Computed values

Task: estimate the TM result for Pt3Rh2 [R-3m, #166].
Answer: enthalpy of formation 0.0 eV per atom